First-principles data

formula  space group  case  theory  remark  result
gaseous RuF5  -  10 Pa in 100 Pa of N2  unimolecular rate theory on PBE0-D3(BJ)  the same calculation in ωB97M-V missed its lab check on main-group rates; the vapour is mostly oligomers, which may decompose faster; faster routes may be missing  log₁₀ k_tot (s⁻¹), upper bound for one-step unimolecular decomposition by way of monomers at T = 100 °C -22.4; log₁₀ k_tot (s⁻¹), upper bound for one-step unimolecular decomposition by way of monomers at T = 200 °C -12.6; log₁₀ k_tot (s⁻¹), upper bound for one-step unimolecular decomposition by way of monomers at T = 300 °C -6.6; log₁₀ k_tot (s⁻¹), upper bound for one-step unimolecular decomposition by way of monomers at T = 400 °C -3.2; temperature at which an upper bound on the total one-step unimolecular decomposition rate by way of monomers reaches 0.01 s⁻¹ 455 °C
dissociative electron capture by gaseous TeBr4 to give TeBr3 + Br⁻  -  -  ωB97M-V//ωB97X-D3(BJ)  not checked against measurements  reaction threshold energy from thermochemistry at 0 K -1.52 eV
densified a-SiO2  -  one NH3 molecule, at the migration bottleneck of one glass model, inside a ring with 6 Si and 6 O members, centred 2.05 Å from the nearest atom before gas insertion, tightest contact 1.70 Å from guest H to host O  PBE0-D3(BJ) on r²SCAN+rVV10 geometries  not checked against measurements; the glass is a bond-switching model; a lower path may be missing  activation energy for permeation, from the gas phase to the top of the easiest path through the glass 1.74 eV; percolation barrier for diffusion through the glass, measured from the deepest site 2.40 eV
CCH2CH2C adsorbate on Ru(0001)  -  -  RPBE//rev-vdW-DF2  the same calculation in rev-vdW-DF2 missed its lab check  ΔE_form (ref. CH4(g) and H2(g)) 4.18 eV
gas-phase reaction SbCl2(NEtMe) → SbCl2 + NEtMe  -  -  PBE0-D3(BJ)  -  Sb-N bond distance to the departing ligand in the reactant complex 1.985 Å; total Wiberg-Mayer bond order to the dissociating ligand 0.94; reciprocal of the compliance constant of the bond that breaks 298 N/m; total Bader charge of the departing ligand in the reactant complex -0.45 e; electronic bond dissociation energy without fragment relaxation 249 kJ/mol
W(110) (clean surface)  -  reaction Hf(MeCp)2Me(OMe) → C14H19HfO* + H* (by C-H scission; Hf(MeCp)2Me(OMe) = methoxo(methyl)bis(methylcyclopentadienyl)hafnium) at a full inhibitor layer of 3-hexyne (bound by hexyne → C6H9* + ½ H2; 3.4 per nm²), in-plane cell area 1.48 nm², pressure of the gas 10 Pa  transition-state theory on rev-vdW-DF2//r²SCAN+rVV10  not checked against measurements; with estimated vibrations  Ea(from adsorbed state, 250 °C) in the Arrhenius rate law 1.77 eV; log10[k(250 °C)/s⁻¹] for the adsorbed precursor state reacting -6.4; log10 γ (γ = reaction probability per collision) at 250 °C -20.1
MoSi2  No. 139  unsupported (110) film with a thickness of 1.81 nm, made, slab of 8 atomic layers, ordered N adlayer (5.6 atoms/nm²) on the top surface  r²SCAN  -  separation of atomic planes 1 and 2 from the top after relaxation 2.218 Å; separation of atomic planes 2 and 3 from the top after relaxation 2.274 Å; separation of atomic planes 3 and 4 from the top after relaxation 2.265 Å
V2AlC  No. 194  diffusion of interstitial hydrogen, over-barrier hopping only, fastest axis, (001) in-plane, in H2 at 1 bar, treated as a dilute solid solution with no compound precipitating  RPBE + harmonic transition-state theory on rescaled r²SCAN geometries and vibrations  not checked against measurements  log10 permeability in atoms/(m·s) at 100 °C 7.6; log10 permeability in atoms/(m·s) at 400 °C 12.6; log10 permeability in atoms/(m·s) at 800 °C 15.0
the gas-phase dissociation GaCl(OMe)⁻ → GaCl + OCH3⁻  -  -  ωB97M-V//ωB97X-D3(BJ)  not checked against measurements  dissociation energy (T = 0 K) 2.62 eV
otherwise H-covered Si(111)  -  reaction SiH2Cl2(g) → SiH2Cl* + Cl* (dissociative adsorption) at two neighbouring top atoms (bare Si and bare Si), 1.15 nm² cell  r²SCAN+rVV10  -  new Si-Si bond length in the product 2.35 Å; formed Cl-Si bond length in the final state (FS) 2.09 Å
the gas-phase dissociative ionization e⁻ + SiEt(OMe)3 → SiEt(OMe)2 + OCH3⁺ (rearranged) + 2 e⁻  -  -  ωB97M-V//ωB97X-D3(BJ)  not checked against measurements  reaction threshold energy from thermochemistry at 0 K 12.44 eV
TaN  No. 187  isostructural with WC, stretched biaxially to equal strains in the (0001) plane, thickness free to change  GGA-PBEsol  -  in-plane Cauchy stress (σ1 + σ2)/2 under 0.8% biaxial strain 6.44 GPa; in-plane Cauchy stress (σ1 + σ2)/2 under 2% biaxial strain 15.3 GPa; in-plane Cauchy stress (σ1 + σ2)/2 under 4% biaxial strain 28.2 GPa; in-plane Cauchy stress (σ1 + σ2)/2 under 6% biaxial strain 38.9 GPa; in-plane Cauchy stress (σ1 + σ2)/2 under 8% biaxial strain 47.6 GPa; in-plane Cauchy stress (σ1 + σ2)/2 under 10% biaxial strain 54.5 GPa
gaseous CH3CF=CH2  -  name: 2-fluoropropene  binary-encounter-Bethe (BEB) theory on Hartree-Fock orbitals with an ωB97M-V threshold  not checked against measurements  electron impact energy at maximum σ_ion 86 eV
a-InGaZnO (In:Ga:Zn = 3:2:1)  -  In atom (bonded to 6 O; 3.96 Å from the defect) at interstitial H (charge -1; as H on metal; nearest metals In at 1.9 Å, In at 2.0 Å, Ga at 2.8 Å, Ga at 3.0 Å and In at 3.5 Å)  HSE06 on r²SCAN geometries  such values missed their lab check, which had only other elements; a learned potential made the glass; the structure isn't a minimum in HSE06; usually not the lowest form at this charge  nuclear quadrupole interaction constant C_Q(¹¹⁵In) 230 MHz
gaseous Ta(SH)4  -  name: tetrakis(sulfanyl)tantalum  binary-encounter-Bethe (BEB) theory on Hartree-Fock orbitals with an ωB97M-V threshold  not checked against measurements; Hartree-Fock's electronic state may differ from DFT's  50 eV total electron ionisation (EI) cross-section 19.5 Å²; 70 eV total electron ionisation (EI) cross-section 19.8 Å²; 100 eV total electron ionisation (EI) cross-section 18.6 Å²; 200 eV total electron ionisation (EI) cross-section 14.1 Å²; 500 eV total electron ionisation (EI) cross-section 7.95 Å²; 1000 eV total electron ionisation (EI) cross-section 4.74 Å²
the gas-phase reaction Sr(iPr-amd)2 + H2O → Sr(OH)(iPr-amd) + HiPr-amd  -  iPr-amd: N,N'-diisopropylacetamidinato  PBE0-D3(BJ)  not checked against measurements; the saddle lies below the separated products; the reactants first form a complex; the barrier from the reactants' complex may be much higher  one-step barrier height in enthalpy at 298 K with respect to the free reactants -78.0 kJ/mol; entropy of the transition state relative to the separated reactants at 298 K and 1 bar, single step -166 J/(mol K)